| formula | symmetry | system | theory | remark | result |
|---|---|---|---|---|---|
| PbCdSe2 | R3m | - | RPA@r²SCAN | - | formation energy -0.58 eV/atom |
| Al$_{4}$Ni$_{2}$TaTi | Pmm2, No. 25 | uniaxial strain ε = -1% along [001] | HSE03+SOC | - | calculated E$_{g}$ 0.00 eV |
| Hf4IrAu | P4/mmm | - | DFT (r2SCAN) | - | V/N 19.4 A^3/atom |
| SnV$_{2}$TiS$_{8}$ | P2/m, No. 10 | - | DFT (LDA) | doubtful: it includes the strain energy of another functional's geometry | formation energy -0.89 eV/atom |
| SnAg$_{2}$MgSe$_{4}$ | P-42m, No. 111 | uniaxial strain ε = +3% along [001] | DFT (PBEsol) | without LO-TO splitting | highest-frequency Γ mode without LO–TO splitting 287 1/cm |
| Al$_{2}$CuY | Cmcm, No. 63 | - | DFT (PBEsol) | - | lowest zone-center optical phonon frequency (negative if imaginary) 101.1 1/cm; total EPC strength λ 0.298; electron mean free path (EMFP) at room temperature 8.810 nm |
| SnCuScS$_{3}$ | Ama2, No. 40 | - | hybrid DFT (HSE06) | - | calculated minimum vertical band gap 2.035 eV |
| HfPdAuGa | F-43m | - | DFT (PBEsol) | - | lowest zone-center optical phonon frequency (negative if imaginary) 83.64 1/cm |